DFT results

Calculations on the silver iron aluminum fluoride AgFeAlF6 (P42nm) with PBE+U yield a magnetic moment per atom of 0.44 μ_B/atom.

Calculations on CrFeGe (P-62m) with DFT-PBEsol yield a magnetic moment per atom of 0.92 μ_B/atom.

With PBE+D3(BJ), we obtain for WReS3Se (P3m1) a magnetic moment per atom of 0.04 μ_B/atom.

With PBE+U, we obtain for the scandium manganese niobium oxide ScMn2NbO6 (R3) a magnetic moment per atom of 0.00 μ_B/atom.

With DFT-PBE, we obtain for the Co-Ru compound CoRu (R-3m) (remark: not the ground state; doubtful) a magnetic moment per atom of 0.41 μ_B/atom.

Calculations on KNiSi2O6 (C2/c) with DFT-r2SCAN yield a magnetic moment per atom of 0.16 μ_B/atom.

Calculations on the iron gallium phosphide Fe3GaP (Pm-3m) with DFT-PBE yield a magnetic moment per atom of 1.21 μ_B/atom.

With PBE+U, we obtain for HgFe2As4O14 (P-1) a magnetic moment per atom of 0.00 μ_B/atom.